r²SCAN+rVV10 run on bilayer of α-In2Se3-type Ga2S3 (fourfold side down) on α-In2Se3-type Ga2S3 (fourfold side up) midway between AcBbA BcCaB and AcBbA CaAbC stacking, sites lettered from the bottom, anions in capitals (remark: not checked against measurements) finished: energy relative to AcBbA BcCaB stacking = 14.25 meV per unit cell, interlayer spacing between the facing atomic planes = 3.305 Å
HSE06-D3(BJ) on r²SCAN+rVV10 geometries run on bilayer of α-In2Se3 (fourfold side down) on α-In2Se3 (fourfold side up) in AcBbA AbBcA stacking, at -4% biaxial strain, sites lettered from the bottom, anions in capitals (remark: not checked against measurements; a layer's own planes slip at some shifts, so it may keep its form only by symmetry; sensitive to the layer spacing, which this method didn't relax) finished: energy relative to AcBbA BcCaB stacking = 123.77 meV per unit cell